First-principles data

formula	symmetry	system	method	result
MgGa2GeN4	I-42m	interstitial Pd	r2SCAN, against HSE06's band edges	donor ionization energy ΔED from the conduction band edge 0.36 eV; acceptor energy level EA measured from the top of the valence band 3.07 eV; deepest defect level measured from the nearest band edge 1.35 eV
FeCo7 intermetallic	Im-3m, cubic	-	DFT (PBEsol)	formation enthalpy 0.09 eV per atom